With r²SCAN, we obtain for the (100) surface of SrPtIn4 [Cmcm] a work function of 3.87 eV.
Calculations on a Co_{i} center in GaGe2Sb [I-42d] with r2SCAN+rVV10 yield a binding energy of one added Co atom of -2.04 eV, a volume that one added Co atom takes up of 8.5 Å³ and a change of the cell's net moment with one Co atom added of 1.09 μB.
Calculations on NaGaTe2 [I4/mcm] with r2SCAN+rVV10 yield an electrons' distance to the next band at their edge of 3.05 eV, a holes' least distance to the next band, among the states near their edge of 0.21 eV, a hole mass in the lightest direction of 0.42 mₑ, a hole mass in the heaviest direction of 1.05 mₑ, a distance from the holes' edge to the other spin's of 0.00 eV and a holes' distance to the next band at their edge of 0.49 eV.
With r²SCAN, we obtain for SrCaZn [Pnma] a volume of 36.7 Å³ per atom.
Calculations on Cu3Ag2 [P4/m] with r²SCAN yield a volume of 13.8 Å³ per atom.
With r2SCAN+U, we obtain for CaZn(CO3)2 [R-3] a computed band gap of 4.80 eV.
Calculations on Sr2PoTe [P4/nmm] with r²SCAN yield a net moment of 0.00 μB per atom.
With r2SCANh, we obtain for Ga4SiO8 [C2/m] a volume of 10.4 Å³ per atom.
With r2SCAN+rVV10, we obtain for Ti4PbC3 [P63/mmc] a net moment of 0.00 μB per atom.
Calculations on HfZr2Si2 [P4/mbm] with r2SCAN+rVV10 yield a bulk modulus of 144 GPa.
With r²SCAN, we obtain for Mg2NiNb2O8(1 1 -1) surface [C2/c] a surface energy of 1.24 J/m².
Calculations on ordered Mg0.25Cd0.25Zn0.5Te [I-4] (elements: metals) with r²SCAN yield an energy of the cheapest swap of two unlike atoms of 0.00 eV.
Calculations on KNaSmNbO5 [P4/nmm] with HSE06 (remark: 4f levels left out) yield a computed band gap of 4.95 eV.
With r²SCAN, we obtain for Mg36Ir17Ag [P4/mmm] a density of 7.84 g/cm³, an energy above competing phases of 22 meV/atom, a cohesive energy of 3.77 eV/atom and a states at Fermi level of 0.27 per eV per atom.
With r2SCAN+U, scaled to measurement, we obtain for Ca3GeSi2O9 [C2/c] an energy of Mn²⁺'s emission from r2SCAN+U of 2.07 eV.
Calculations on Mg2In2Te5 [P-3m1] with G₀W₀@r2SCAN (with r2SCAN's spin-orbit coupling added) yield a computed least direct gap by G0W0 with spin-orbit coupling of 1.23 eV and a computed excess of the least direct gap over the band gap by G0W0 with spin-orbit coupling of 0.00 eV.